PBE+D3 gives Zn at the Al position (site 1 of 3) in InAlPAs in P3m1, No. 156 (substitution level 1/9) a calculated largest energy gap near the Fermi level of 0.850 eV and a calculated occupied-unoccupied gap of 0.000 eV.
PBE+D3(BJ) predicts that a neutral Se vacancy (site 2 of 3) in Bi2Sb2Se3Te3 in Cm (30-atom cell, from the pure elements) has an E_f of 2.07 eV.
GGA-PBEsol predicts that the PbSiC2 (11-20) surface in R3m, No. 160 (8.5 Å slab) has a surface energy per unit area of 1.41 J m⁻².
GGA-PBE predicts that a neutral missing O atom (next to 1 Ir, 1 Mo and 1 Ru) in Mo2RuIrO8 in Cmmm, No. 65 (supercell of 24 atoms) has a mean outward displacement of first-shell atoms from the defect site of -0.055 Å and a largest displacement of a host atom of 0.259 Å.
rev-vdW-DF2 gives a freestanding sheet of Cr2SOBr2 (remark: doubtful) a valence band maximum below the vacuum level of 5.76 eV.
DFT-LDA predicts that Pb2TiVO6 in P4/mmm, No. 123 has a length of lattice vector a of 3.850 Å and a cell parameter along the c axis of 7.717 Å.
GGA-PBEsol gives Bi2O2S in I4/mmm, No. 139 an average volume per atom of 17.4 Å3/atom.
MACE-MPA-0 (machine-learned potential) gives Ta substituting for Nb in full-Heusler NbFe2Al in Fm-3m (1 in 8) a substitution energy E_sub of -0.19 eV.